LAK predicts that FeTeSe (P2/m) (remark: doubtful: it includes the strain energy of another functional's geometry) has a ΔEf of 0.1 eV per atom.
PBEsol predicts that Ti6W5Al (Immm) has a ΔEf of 0.0 eV per atom.
PBEsol predicts that Y5Ti3N8 (I4/mmm) (C2/m order with 58% unlike pairs) has a ΔEf of -1.7 eV per atom.
r2SCAN+rVV10 gives manganese ditelluride (P-3m1) a ΔEf of -0.4 eV per atom. Experimentally, MnTe2 (Pa-3) has a formation enthalpy of -30 kcal/mol (298 K).